Simulation summary

Crystal  Space group  Functional  Result  expt.
MnCoC  P21/c  r2SCAN  spontaneous magnetization 1.41 T; Fermi-level spin polarization -37 %  -
CrTiVTe4  Cm  r2SCAN  spontaneous magnetization 0.46 T; Fermi-level spin polarization 99 %  -
orthorhombic Rb2CuCl4  Cmce, orthorhombic  r²SCAN+U+rVV10  spontaneous magnetization 0.060 T  -
monoclinic KCrV2O7  P2/c, monoclinic  r²SCAN+U  spontaneous magnetization 0.26 T  -
hexagonal TiMnSi  P-62m, hexagonal  r2SCAN  spontaneous magnetization 0.67 T; Fermi-level spin polarization 29 %  -
orthorhombic Cs3CrF7  Pbam, orthorhombic  r²SCAN+U  spontaneous magnetization 0.11 T  -
RbScTiBr6  C2/c  r²SCAN+U+rVV10  spontaneous magnetization 0.075 T  -
Sc5Ga2Bi2  Cmce  r2SCAN  spontaneous magnetization 0.051 T; Fermi-level spin polarization 28 %  -
trigonal PdF3  P321, trigonal  r2SCAN  spontaneous magnetization 0.068 T; Fermi-level spin polarization -100 %  PdF3 (phase not stated): saturation moment per atom 0.225 μB (4.2 K)
rhombohedral Y2Fe5Co12  R-3m, rhombohedral  r2SCAN  spontaneous magnetization 1.56 T; Fermi-level spin polarization -63 %  -
Cs2Cu(SO4)2·6H2O Tutton's salt  -  r2SCAN  spontaneous magnetization 0.032 T  -
cubic CaSc3Fe  Pm-3m, cubic  r2SCAN  spontaneous magnetization 0.013 T; Fermi-level spin polarization 28 %  -
rhombohedral PdPt2Ag  R-3m, rhombohedral  r2SCAN  spontaneous magnetization 0.12 T; Fermi-level spin polarization -43 %  -
Sr2NiV11O22  Pm  r²SCAN+U  spontaneous magnetization 0.21 T  -
tetragonal Fe6AlGe  P4/mmm, tetragonal  r2SCAN  spontaneous magnetization 1.80 T; Fermi-level spin polarization -34 %  -
monoclinic Ce2UPu3P6  C2/m, monoclinic  r2SCAN  spontaneous magnetization 0.78 T; Fermi-level spin polarization 83 %  -